Calculated properties

Calculations on Ba3Mg2 in P4/mmm with r2SCAN meta-GGA yield an elastic stiffness constant C$_{11}$ of 22.0 GPa, an elastic stiffness constant C$_{12}$ of 8.4 GPa, an elastic stiffness constant C$_{13}$ of 9.7 GPa, an elastic stiffness constant C$_{33}$ of 19.5 GPa, an elastic stiffness constant C$_{44}$ of 12.2 GPa and an elastic stiffness constant C$_{66}$ of 12.3 GPa.